Simulation summary

Ag3Au5Ga6 (space group Amm2, #38); GGA-PBEsol (remark: doubtful: the cell and its end members may not have kept one structure); E_mix (ref. Ag4Ga3 and Au4Ga3, both I4mm): -29.59 meV per atom